{"compound": "wurtzite ZnO with tin substituted on 4.17% of cation sites and a compensating cation-vacancy concentration of 4.17% of cation sites", "system": "no applied stress, one SQS realization with cell contents Zn44Sn2O48", "method": "GGA-PBEsol", "remark": "the same calculation in r2SCAN+rVV10 missed its lab check; the gap is narrow, which makes responses unsure", "optical permittivity perpendicular to c": 5.44, "optical permittivity along c": 5.40}